Calculated properties

- Ni(iPr-amd)2(ads) → Ni(CH₃CH(CH₃)NC(CH₃)NC(CH₃)CH₃)(iPr-amd)(ads) + H(ads) on CH₃CH(CH₂)CH₃-precovered (1.8 per nm²) Al/Ni-terminated NiAl(110), 1.64 nm² cell, iPr-amd: N,N'-diisopropylacetamidinate: harmonic transition-state theory on RPBE//rev-vdW-DF2 (remark: may be too fast, as any rise to the separated fragments isn't counted; the reactant is unbound in this method, so this means little) log10(kf/s⁻¹) at 200 °C 4.7, log10(kf/s⁻¹) at 300 °C 6.3, log10(kf/s⁻¹) at 400 °C 7.5
- SiH₂Cl₂* → SiHCl₂* + H* step on Si-terminated t-WSi₂(112) at a CO precoverage of 9.6 nm⁻², slab area 1.24 × 10⁻¹⁴ cm² per cell: harmonic transition-state theory on r²SCAN+rVV10//rev-vdW-DF2 (remark: the same calculation in rev-vdW-DF2 missed its lab check on clean surfaces' barriers; the surface itself rearranges; the layer rearranges into a lower form than its reference; the layer has a lower arrangement that the search missed; counts from the reactant's rearranged layer; the top may be too high, as its layer is in a higher form than the reactant's; the search may have missed a lower arrangement of the layer; may include a further rebuilding of the surface; the layer is metastable; only an estimate, as no saddle converged) log10(kf/s⁻¹) at 200 °C -6.8, log10(kf/s⁻¹) at 300 °C -3.7, log10(kf/s⁻¹) at 400 °C -1.4